Simulation summary

compound  space group  case  functional  length of the most stretched Ta–Ta bond at 0% tensile strain [Å]  length of the most stretched Ta–Ta bond at 1% tensile strain [Å]  length of the most stretched Ta–Ta bond at 2.5% tensile strain [Å]  length of the most stretched Ta–Ta bond at 5% tensile strain [Å]  length of the most stretched Ta–Ta bond at 7.5% tensile strain [Å]
Ta  Im3̄m, cubic  [110] tensile deformation with full transverse and shear relaxation  DFT (r2SCAN)  2.860  2.875  2.898  2.936  2.970